| formula | symmetry | theory | remark | result |
|---|---|---|---|---|
| tetragonal CaCrC | No. 129 | DFT (r2SCAN) | With all its spins parallel, the crystal lies 48 meV per spin above this order in r2SCAN+rVV10, which is far less than in the model. So its spins don't follow the model, and none of these values can be relied on | ⟨μ<sub>spin</sub>(Cr)⟩ including induced moments 1 μ_B |
| FrNiInF6 | Imma | r2SCAN+U | - | ⟨μ<sub>spin</sub>(Ni)⟩ including induced moments 2 μ_B |
| monoclinic KNaCoBr<sub>4</sub> | No. 11 | r2SCAN+U+rVV10 | - | ⟨μ<sub>spin</sub>(Co)⟩ including induced moments 3 μ_B |
| trigonal Gd<sub>2</sub>SiBr<sub>2</sub> | No. 164 | r2SCAN+rVV10 | - | ⟨μ<sub>spin</sub>(Gd)⟩ including induced moments 7 μ_B |
| orthorhombic Cd<sub>3</sub>MnTe<sub>4</sub> | No. 25 | DFT (r2SCAN) | - | ⟨μ<sub>spin</sub>(Mn)⟩ including induced moments 4.94 μ_B |
| cubic Eu<sub>2</sub>RuH<sub>6</sub> | No. 225 | r2SCAN+U | - | ⟨μ<sub>spin</sub>(Eu)⟩ including induced moments 7 μ_B |
| La2Co2Zn2C | C2/m | DFT (r2SCAN) | With all its spins parallel, the crystal lies 21 meV per spin above this order in r2SCAN, which is far less than in the model. So its spins don't follow the model, and none of these values can be relied on | ⟨μ<sub>spin</sub>(Co)⟩ including induced moments 0.54 μ_B |
| rhombohedral Ba<sub>2</sub>Ta<sub>3</sub>WO<sub>12</sub> | No. 166 | r2SCAN+U | - | ⟨μ<sub>spin</sub>(W)⟩ including induced moments 1 μ_B |